Computed values

hexagonal MgAu5 in P-62m, #189; HSEsol; theoretical electronic band gap 0.0 eV
stannite Cu2HgGeS4 in I-42m, -1% biaxial strain in the (110) plane; GGA-PBEsol; softest optical mode frequency at q = 0 (negative if unstable) 41.28 1/cm
Mg3Nd in Fm-3m; r²SCAN (remark: without LO-TO splitting); highest optical phonon frequency at Γ 222 1/cm
cubic MgLaYAl in F-43m, #216; DFT-LDA; theoretical electronic band gap 0.0 eV